Computed values

Q: What does PET-OMAD-S (machine-learned potential) give for ordered ZnSe0.4Te0.6 in I-4m2?
A: The VRH shear modulus G is 25.03 GPa, the aggregate Young's modulus Y (VRH) is 65.05 GPa, the elastic stiffness coefficient c11 is 95.60 GPa, the elastic stiffness coefficient c12 is 24.86 GPa, the elastic stiffness coefficient c13 is 42.97 GPa and the elastic stiffness coefficient c33 is 73.78 GPa.

Q: What does PET-MAD-S 1.6 (machine-learned potential) give for Li4NBr in R-3m?
A: The VRH shear modulus G is 29.30 GPa, the aggregate Young's modulus Y (VRH) is 70.07 GPa, the elastic stiffness coefficient c11 is 84.32 GPa, the elastic stiffness coefficient c12 is 24.22 GPa, the elastic stiffness coefficient c13 is 13.05 GPa and the elastic stiffness coefficient c33 is 77.77 GPa.

Q: What does SevenNet-0 (machine-learned potential) give for ScTaN2O in Ima2 (remark: doubtful)?
A: The VRH shear modulus G is 84.64 GPa, the aggregate Young's modulus Y (VRH) is 225.2 GPa, the ν (Hill average) is 0.330, the polycrystalline longitudinal elastic wave velocity vl is 6.649 km s⁻¹, the isotropic aggregate VS is 3.346 km s⁻¹ and the ΘD (elastic) is 489.9 K.

Task: estimate the SOGGA11 result for K2RhO2F in P-3m1.
Answer: VRH shear modulus G 36.88 GPa, aggregate Young's modulus Y (VRH) 91.63 GPa, elastic stiffness coefficient c11 137.5 GPa, elastic stiffness coefficient c12 30.17 GPa and elastic stiffness coefficient c13 22.67 GPa

Task: estimate the PBEsol result for lonsdaleite (C).
Answer: VRH shear modulus G 532.6 GPa, aggregate Young's modulus Y (VRH) 1147 GPa, elastic stiffness coefficient c11 1217 GPa, elastic stiffness coefficient c12 108.4 GPa, elastic stiffness coefficient c13 19.13 GPa and elastic stiffness coefficient c33 1337 GPa
In experiments on C (diamond, Fd-3m), the shear modulus is 535.7 GPa and the Young's modulus is 1140 GPa (approximate).

Q: What does MACE-MPA-0 (machine-learned potential) give for Li2TlAlSe2S2 in C2?
A: The VRH shear modulus G is 17.36 GPa, the aggregate Young's modulus Y (VRH) is 44.72 GPa, the ν (Hill average) is 0.288, the polycrystalline longitudinal elastic wave velocity vl is 3.777 km s⁻¹, the isotropic aggregate VS is 2.063 km s⁻¹ and the ΘD (elastic) is 238.2 K.

Q: What does SevenNet-l3i5 (machine-learned potential) give for V3Cr in P4/mmm?
A: The VRH shear modulus G is 51.28 GPa, the aggregate Young's modulus Y (VRH) is 142.0 GPa, the elastic stiffness coefficient c11 is 303.3 GPa, the elastic stiffness coefficient c12 is 166.4 GPa, the elastic stiffness coefficient c13 is 156.0 GPa and the elastic stiffness coefficient c33 is 281.0 GPa.

Task: estimate the PBEsol result for TiSnO4 in I-4m2.
Answer: VRH shear modulus G 45.99 GPa, aggregate Young's modulus Y (VRH) 127.0 GPa, maximum zone-centre phonon frequency ω_max of the modelled cell 785.0 cm^-1, energy of mixing ΔE_mix (reference states: TiO2 and SnO2, both in space group I41/amd) 39.02 meV/atom, ν (Hill average) 0.381 and polycrystalline longitudinal elastic wave velocity vl 6.893 km s⁻¹

Task: estimate the PET-MAD-S 1.6 (machine-learned potential) result for Ga4AlP3Sb2 in R3m.
Answer: VRH shear modulus G 38.92 GPa, aggregate Young's modulus Y (VRH) 97.32 GPa, elastic stiffness coefficient c11 120.2 GPa, elastic stiffness coefficient c12 37.67 GPa, elastic stiffness coefficient c13 33.00 GPa and elastic stiffness coefficient c33 137.5 GPa

Task: estimate the PET-OMAD-S (machine-learned potential) result for KIrSe2 in R-3m.
Answer: VRH shear modulus G 32.46 GPa, aggregate Young's modulus Y (VRH) 82.82 GPa, elastic stiffness coefficient c11 144.1 GPa, elastic stiffness coefficient c12 42.42 GPa, elastic stiffness coefficient c13 37.75 GPa and elastic stiffness coefficient c33 68.03 GPa

Task: estimate the PBEsol result for Sc2AlN3 in Pmmm.
Answer: VRH shear modulus G 167.5 GPa, aggregate Young's modulus Y (VRH) 401.4 GPa, ν (Hill average) 0.198, polycrystalline longitudinal elastic wave velocity vl 10.24 km s⁻¹ and isotropic aggregate VS 6.279 km s⁻¹

Q: What does PET-OMAD-S (machine-learned potential) give for ordered Ba5Sb0.5P3.5 in C2?
A: The VRH shear modulus G is 14.65 GPa, the aggregate Young's modulus Y (VRH) is 38.29 GPa, the maximum zone-centre phonon frequency ω_max of the modelled cell is 358.4 cm^-1, the energy of mixing ΔE_mix (reference states: Ba5P4 and Ba5Sb4, both in space group Cmce) is 14.41 meV/atom, the ν (Hill average) is 0.306 and the polycrystalline longitudinal elastic wave velocity vl is 3.291 km s⁻¹.

Task: estimate the PET-OMAD-S (machine-learned potential) result for LiTiRhGe in F-43m.
Answer: VRH shear modulus G 62.83 GPa, aggregate Young's modulus Y (VRH) 164.7 GPa, elastic stiffness coefficient c11 184.7 GPa, elastic stiffness coefficient c12 125.1 GPa, elastic stiffness coefficient c44 103.0 GPa and ν (Hill average) 0.311

Q: What does PET-MAD-S 1.6+D3(BJ) (machine-learned potential) give for Ga2Al4P3Bi3 in P-4m2?
A: The VRH shear modulus G is 31.74 GPa, the aggregate Young's modulus Y (VRH) is 80.91 GPa, the elastic stiffness coefficient c11 is 104.5 GPa, the elastic stiffness coefficient c12 is 28.90 GPa, the elastic stiffness coefficient c13 is 44.70 GPa and the elastic stiffness coefficient c33 is 92.85 GPa.

Q: What does rVV10 give for N4I3BrCl4 in P-1?
A: The VRH shear modulus G is 4.48 GPa, the aggregate Young's modulus Y (VRH) is 11.43 GPa, the maximum zone-centre phonon frequency ω_max of the modelled cell is 2298 cm^-1, the energy of mixing ΔE_mix (reference states: NBrCl and NICl, both in space group P-1) is 2.398 meV/atom and the ν (Hill average) is 0.278.

Task: estimate the PBEsol result for InPS2Se2 in P1.
Answer: VRH shear modulus G 11.70 GPa, aggregate Young's modulus Y (VRH) 29.47 GPa, ν (Hill average) 0.259, polycrystalline longitudinal elastic wave velocity vl 3.009 km s⁻¹ and isotropic aggregate VS 1.715 km s⁻¹

Q: What does PET-OMat-S (machine-learned potential) give for LiTaOsGe in F-43m?
A: The VRH shear modulus G is 86.57 GPa, the aggregate Young's modulus Y (VRH) is 224.5 GPa, the elastic stiffness coefficient c11 is 251.5 GPa, the elastic stiffness coefficient c12 is 150.6 GPa, the elastic stiffness coefficient c44 is 124.3 GPa and the ν (Hill average) is 0.297.

Q: What does SevenNet-l3i5 (machine-learned potential) give for Sc2HfGa in P4/mmm?
A: The VRH shear modulus G is 21.64 GPa, the aggregate Young's modulus Y (VRH) is 57.19 GPa, the elastic stiffness coefficient c11 is 95.86 GPa, the elastic stiffness coefficient c12 is 38.50 GPa, the elastic stiffness coefficient c13 is 40.06 GPa and the elastic stiffness coefficient c33 is 62.42 GPa.

Q: What does PET-OMat-S+D3(BJ) (machine-learned potential) give for In3GaAlSb5 in Cm?
A: The VRH shear modulus G is 20.54 GPa, the aggregate Young's modulus Y (VRH) is 53.42 GPa, the ν (Hill average) is 0.301, the empirically predicted hardness HV is 3.101 GPa, the polycrystalline longitudinal elastic wave velocity vl is 3.663 km s⁻¹ and the isotropic aggregate VS is 1.956 km s⁻¹.

Task: estimate the PBEsol result for LuLaN2 in R-3m.
Answer: VRH shear modulus G 97.49 GPa, aggregate Young's modulus Y (VRH) 240.6 GPa, elastic stiffness coefficient c11 262.0 GPa, elastic stiffness coefficient c12 80.14 GPa, elastic stiffness coefficient c13 92.01 GPa and elastic stiffness coefficient c33 311.8 GPa

Q: What does PET-OMat-S (machine-learned potential) give for MgPb2SnSe4 in C2/m?
A: The VRH shear modulus G is 23.12 GPa, the aggregate Young's modulus Y (VRH) is 59.89 GPa, the ν (Hill average) is 0.295, the polycrystalline longitudinal elastic wave velocity vl is 3.457 km s⁻¹, the isotropic aggregate VS is 1.863 km s⁻¹ and the ΘD (elastic) is 205.8 K.

Task: estimate the PET-OMAD-S (machine-learned potential) result for Hf3ZrCN3 in Pmmm.
Answer: VRH shear modulus G 156.7 GPa, aggregate Young's modulus Y (VRH) 388.5 GPa, ν (Hill average) 0.240, polycrystalline longitudinal elastic wave velocity vl 6.152 km s⁻¹, isotropic aggregate VS 3.599 km s⁻¹ and ΘD (elastic) 523.7 K

Q: What does PET-OMAD-S (machine-learned potential) give for TaNbCu2Si4 in P4mm?
A: The VRH shear modulus G is 91.81 GPa, the aggregate Young's modulus Y (VRH) is 231.7 GPa, the elastic stiffness coefficient c11 is 259.1 GPa, the elastic stiffness coefficient c12 is 140.7 GPa, the elastic stiffness coefficient c13 is 107.3 GPa and the elastic stiffness coefficient c33 is 237.4 GPa.

Q: What does PET-OMat-S (machine-learned potential) give for Hf2ZrAl6 in P6/mmm?
A: The VRH shear modulus G is 60.01 GPa, the aggregate Young's modulus Y (VRH) is 152.1 GPa, the elastic stiffness coefficient c11 is 177.2 GPa, the elastic stiffness coefficient c12 is 67.37 GPa, the elastic stiffness coefficient c13 is 81.27 GPa and the elastic stiffness coefficient c33 is 168.2 GPa.

Q: What does MACE-MPA-0 (machine-learned potential) give for CuPdIn in C2/m?
A: The VRH shear modulus G is 32.04 GPa, the aggregate Young's modulus Y (VRH) is 87.35 GPa, the ν (Hill average) is 0.363, the polycrystalline longitudinal elastic wave velocity vl is 3.911 km s⁻¹, the isotropic aggregate VS is 1.813 km s⁻¹ and the ΘD (elastic) is 240.4 K.

Q: What does PET-MAD-S 1.6 (machine-learned potential) give for Sc2Rh4CuPtB2 in I4/mmm?
A: The VRH shear modulus G is 68.41 GPa, the aggregate Young's modulus Y (VRH) is 182.7 GPa, the maximum zone-centre phonon frequency ω_max of the modelled cell is 732.2 cm^-1 and the ν (Hill average) is 0.336.

Task: estimate the Stillinger-Weber (force field) result for CdZn6S7 in R3m.
Answer: VRH shear modulus G 26.49 GPa, aggregate Young's modulus Y (VRH) 71.32 GPa, elastic stiffness coefficient c11 112.4 GPa, elastic stiffness coefficient c12 55.36 GPa, elastic stiffness coefficient c13 59.51 GPa and elastic stiffness coefficient c33 123.4 GPa

Q: What does PET-MAD-S 1.6 (machine-learned potential) give for RaSrSeTe in R3m?
A: The VRH shear modulus G is 17.81 GPa, the aggregate Young's modulus Y (VRH) is 45.40 GPa, the elastic stiffness coefficient c11 is 56.64 GPa, the elastic stiffness coefficient c12 is 19.00 GPa, the elastic stiffness coefficient c13 is 25.38 GPa and the elastic stiffness coefficient c33 is 49.77 GPa.

Q: What does PBEsol give for MgZn4O5 in C2/m?
A: The VRH shear modulus G is 76.46 GPa, the aggregate Young's modulus Y (VRH) is 201.0 GPa, the ν (Hill average) is 0.314, the polycrystalline longitudinal elastic wave velocity vl is 6.690 km s⁻¹ and the isotropic aggregate VS is 3.482 km s⁻¹.

Task: estimate the HSE06 result for Sr2PbSnO in P4/mmm.
Answer: VRH shear modulus G 28.11 GPa, aggregate Young's modulus Y (VRH) 71.02 GPa, ν (Hill average) 0.263, polycrystalline longitudinal elastic wave velocity vl 3.661 km s⁻¹, isotropic aggregate VS 2.076 km s⁻¹ and ΘD (elastic) 231.0 K

Task: estimate the PET-MAD-S 1.6 (machine-learned potential) result for Cs2Mg2PBi in P4mm.
Answer: VRH shear modulus G 15.28 GPa, aggregate Young's modulus Y (VRH) 36.06 GPa, elastic stiffness coefficient c11 49.87 GPa, elastic stiffness coefficient c12 3.38 GPa, elastic stiffness coefficient c13 11.10 GPa and elastic stiffness coefficient c33 24.02 GPa

Q: What does PET-MAD-S 1.6 (machine-learned potential) give for HfNbV2C4 in Cmmm?
A: The VRH shear modulus G is 155.3 GPa, the aggregate Young's modulus Y (VRH) is 387.2 GPa, the ν (Hill average) is 0.247, the polycrystalline longitudinal elastic wave velocity vl is 7.463 km s⁻¹, the isotropic aggregate VS is 4.327 km s⁻¹ and the ΘD (elastic) is 652.0 K.